DFT results

Compound & Space group & Case & Theory & Remark & Result \\
\hline
Cd16ReSi15N32 & P1 & - & r2SCAN & - & formation energy per atom -0.6 eV per atom \\
TiNb4In & Amm2, orthorhombic & - & r2SCAN & - & calculated energy band gap 0.0 eV \\
LiMg6GaO8 & Fm-3m, cubic & (100) facet & r2SCAN & - & γ_surf 1.1 J/m^2 \\
MgNi2P & Pnma, orthorhombic & - & r2SCAN & - & G 68 GPa; E 177 GPa \\
SbAs3Te6 & Cm, monoclinic & neutral missing Sb atom (VSb) & r²SCAN+rVV10 & - & change in total supercell magnetisation on introducing a vacancy 0.00 μB \\
InVO4 & I-4 & (100) surface & r²SCAN+rVV10 & - & E_vac − E_VBM 8.2 eV \\
CdZn4Se5 & I-4m2, tetragonal & - & HSE06 with spin-orbit coupling where it matters, at 300 K & - & density of states effective mass of holes calculated with the HSE06 hybrid functional 0.65 m_e \\
La3SnN2 & C2/m, monoclinic & - & HSE06 & the magnetic order is undecided & maximum on-site magnetic moment 0.03 μB; μ0M 0.03 T \\
KNaSmTaO5 & P4/nmm, tetragonal & - & r2SCAN & - & formation energy per atom -3.0 eV per atom \\
LiSc2O3 & Immm, orthorhombic & - & r2SCAN & - & formation energy per atom -3.2 eV per atom \\
K2NaAlAs2 & Ibam, orthorhombic & - & r²SCAN+rVV10 & - & net magnetic moment μ 0.0 μB per atom \\
Ho3Tl & Pm-3m & (221) surface & r2SCAN & - & workfunction 3.4 eV \\